Calculated properties

compound	symmetry	method	remark	result
tetragonal La-Ir-Sn compound LaIr<sub>4</sub>Sn<sub>6</sub>	No. 121	r2SCAN	-	mean Bader charge (La) 1.61 e; mean Bader charge (Ir) -1.20 e; mean Bader charge (Sn) 0.53 e
monoclinic C<sub>12</sub>H<sub>17</sub>NO<sub>4</sub>S	No. 4	r2SCAN+rVV10	-	field gradient Vzz (N) 2.30 ×10²¹ V/m²; field gradient's asymmetry (N) 0.76; quadrupole coupling size (N) 1.14 MHz; highest NQR line (N) 1.07 MHz; field gradient Vzz (S) -23.1 ×10²¹ V/m²; field gradient's asymmetry (S) 0.73
monoclinic C<sub>12</sub>H<sub>8</sub>MnN<sub>4</sub>S<sub>2</sub>	No. 15	r2SCAN+rVV10	-	formation energy 0.0 eV/atom
triclinic C<sub>18</sub>H<sub>26</sub>N<sub>2</sub>O<sub>20</sub>Yb<sub>2</sub>	No. 2	r2SCAN+rVV10	-	bulk modulus 18 GPa
tetragonal Mg-Mn-Pd compound MgMnPd<sub>2</sub>	No. 123	r2SCAN	-	magnetic moment 0.0 μB/atom
tetragonal Ba-In-Ga-Sn compound Ba<sub>2</sub>InGa<sub>3</sub>Sn<sub>4</sub>	No. 115	r2SCAN	metallic, and in good metals electrons carry most of the heat	bulk over shear modulus 3.31; longitudinal sound speed 3.15 km/s; transverse sound speed 1.46 km/s; mean sound speed 1.65 km/s; Debye temperature 161 K; minimum lattice thermal conductivity 0.36 W/(m K)
triclinic Ag<sub>2</sub>Zn<sub>2</sub>F<sub>7</sub> (silver zinc fluoride)	No. 2	r2SCAN	-	effective density of valence states at 300 K 2.4e+20 per cm³; distance to the next valence band of its spin 0.51 eV; distance to the valence top of the other spin 0.38 eV
monoclinic Sr-Ag-Zn compound Sr<sub>2</sub>Ag<sub>2</sub>Zn	No. 12	r2SCAN	-	states at the Fermi level 0.46 per eV per atom
triclinic NaBi<sub>3</sub>O<sub>2</sub>(AsO<sub>4</sub>)<sub>2</sub>	No. 1	r2SCAN	-	hole mass (at 10° from [1−11]) 1.1 m_e; hole mass (at 4° from [1−1−1]) 1.8 m_e; hole mass (at 16° from a) 9.9 m_e
orthorhombic BaCa<sub>2</sub>PtO<sub>5</sub> (barium calcium platinum oxide)	No. 71	r2SCAN	-	bulk over shear modulus 1.80; longitudinal sound speed 5.92 km/s; transverse sound speed 3.35 km/s; mean sound speed 3.72 km/s; Debye temperature 459 K; minimum lattice thermal conductivity 1.2 W/(m K)
CsRbBeI4	P21/m	r2SCAN + spin-orbit coupling	-	valence spin splitting 0.00 meV; valence spin splitting coefficient α 0.00 eV Å; conduction spin splitting 0.00 meV; conduction spin splitting coefficient α 0.00 eV Å
orthorhombic Sc<sub>2</sub>SnSe<sub>4</sub> (scandium tin selenide)	No. 63	r2SCAN	-	electron effective mass 0.65 m_e
rhombohedral FrFe(SeO<sub>4</sub>)<sub>2</sub>	No. 148	HSE06	-	sizes of the largest moments within atomic spheres (Fe) 4.10 μB
Pd2Au6Al	C2/m	r2SCAN	-	permittivity at 633 nm (ε1) -8.2; permittivity at 633 nm (ε2) 9.1
LaPu2N4	Cmc21	r2SCAN	-	mean Bader basin volume (La) 18.8 Å³; mean Bader basin volume (Pu) 16.5 Å³; mean Bader basin volume (N) 14.0 Å³
rhombohedral ZrZnPN	No. 166	r2SCAN	-	mean Bader basin volume (Zr) 12.0 Å³; mean Bader basin volume (Zn) 12.3 Å³; mean Bader basin volume (P) 22.2 Å³; mean Bader basin volume (N) 14.0 Å³
monoclinic YScC (yttrium scandium carbide)	No. 11	r2SCAN+rVV10	-	elastic constant (C46) -9.0 GPa
Zr6O11	Pmm2	r2SCAN	-	mean Bader charge (Zr) 2.49 e; mean Bader charge (O) -1.36 e
monoclinic Cs<sub>4</sub>As<sub>2</sub>O<sub>7</sub>	No. 5	r2SCAN	-	distance to the next valence band 0.01 eV
triclinic Li<sub>2</sub>CoW<sub>2</sub>O<sub>8</sub> (lithium cobalt tungsten oxide)	No. 2	r2SCAN+U	-	quadrupole coupling size (Co) 99.3 MHz; highest NQR line (Co) 21.3 MHz; field gradient Vzz (W) 23.4 ×10²¹ V/m²; field gradient's asymmetry (W) 0.51
monoclinic C<sub>12</sub>H<sub>7</sub>N<sub>3</sub>OS	No. 9	r2SCAN+rVV10	-	bulk modulus 13 GPa
Sm-Pd-Ga compound SmPd2Ga2	I4/mmm, #139	r2SCAN	-	states at the Fermi level per eV per atom of its element (Sm 5d) 0.98; states at the Fermi level per eV per atom of its element (Pd 4d) 0.44; states at the Fermi level per eV per atom of its element (Ga 4s) 0.043; states at the Fermi level per eV per atom of its element (Ga 4p) 0.58
C9H13NO3S2	Pmn21	r2SCAN+rVV10	-	distance to the next valence band 0.00 eV
orthorhombic Sc-Pt-Cu compound ScPt<sub>2</sub>Cu	No. 47	r2SCAN	-	plasma frequency 5.09 eV; rms Fermi velocity 7.41 ×10⁵ m/s; resistivity times mean free path 15.4 ×10⁻¹⁶ Ω m²; lowest plasma frequency 4.43 eV; highest plasma frequency 5.57 eV; resistivity times mean free path along best axis 13.2 ×10⁻¹⁶ Ω m²